Within r2SCAN with HSE06 band edges, GdB6 on a Ga2AsSb(001) substrate (remark: this method failed its lab check; 4f levels left out) is found to have an n-type Schottky barrier of 0.05 eV and a p-type Schottky barrier of 0.36 eV.
Within r²SCAN, Ir2Si on a Si(001) substrate, with interfacial Sr is found to have an areal energy density of the interface of -0.21 J/m2.
Zr0.9Ta0.1O2.05 on GaN was studied in r2SCAN with hybrid band edges (remark: a learned potential made the glass), where its hole barrier height equals 1.016 eV.
Within r2SCAN+rVV10 with HSE06 band edges, Y2Si2O7(111) with a NiAl(110) overlayer is found to have an n-type Schottky barrier of 2.12 eV.
Within r2SCAN+rVV10 with HSE06 band edges, cubic LaAlO3(110) on a monoclinic ZrSe3(001) substrate is found to have a VBO (film − the substrate) of -1.34 eV and a CBO (film − the substrate) of 2.59 eV.
Within r2SCAN+rVV10, tetragonal Ga2AsP(100) [zincblende (110)] on a tetragonal Si3Ge(112) [diamond structure (110)] substrate, coincidence cell 2 (remark: not checked against measurements) is found to have a VBO (film − the substrate) of -0.30 eV and a CBO (film − the substrate) of 0.63 eV.
Within r2SCAN+rVV10, Mo2N(001) with an Ir(001) overlayer (remark: this method failed its lab check) is found to have an ideal work of separation of 4.85 J/m2, a work of adhesion W_ad (at most 2γ_metal) of 4.85 J/m2 and a Young's contact angle of 69 deg.
Within r2SCAN+rVV10 with HSE06 band edges, the cubic ThTe(100)/cubic BaZrO3(100) contact (remark: this method failed a lab check: a barrier's change between two metals on one substrate) is found to have an n-type Schottky barrier of 0.65 eV and a p-type Schottky barrier of 4.03 eV.
a hexagonal Zr5Al3C(10-10)/TiO2(100) (P42/mnm) junction was studied in r2SCAN+rVV10, where its shortest film–substrate distance equals 1.82 angstrom and its dipole-induced potential shift at the interface equals -0.84 eV.
Pt(001) on ZrSiO4(100) (zircon structure) was studied in r2SCAN+rVV10 with HSE06 band edges, where its n-type Schottky barrier equals 2.87 eV.
Within r2SCAN+rVV10, a tetragonal AlInAs2(100) [zincblende (110)]/tetragonal AgInSe2(110) junction is found to have a work of separation W_sep of 1.38 J/m2, a shortest cross-interface distance d_min of 2.41 angstrom and a dipole-induced energy shift at the interface of -0.04 eV.
Within r2SCAN+rVV10 with HSE06 band edges, SnO2(110) with a Sn(100) overlayer is found to have an n-type Schottky barrier of -0.27 eV.
largely disordered V3Y on amorphous Al2O3 was studied in r²SCAN (remark: a learned potential made the glass; this method failed its lab check), where its gate electrode EWF equals 3.468 eV.
Ti3Pd5 on an AlN(10-10) substrate was studied in r²SCAN, where its areal energy density of the interface equals 1.91 J/m2.
Within r2SCAN+rVV10, SrF2(110) with a Pd(001) overlayer is found to have an interface distance d_int of 2.50 angstrom.
Within r2SCAN+rVV10, an orthorhombic SrCaGe(100)/cubic MgO(100) junction is found to have an ideal work of separation of 0.42 J/m2, a shortest film–substrate distance of 2.65 angstrom and a dipole-induced potential shift at the interface of 0.58 eV.